Computed values

Zn3SeTe2 (C222); DFT (PBEsol); energy of formation: -0.47 eV/atom